Ni₆SiS₂ in #107, point defect Ga_Si, site fraction 1/4 | r2SCAN+SOC (remark: doubtful: it includes the strain energy of another functional's geometry) | substitution energy: 0.39 eV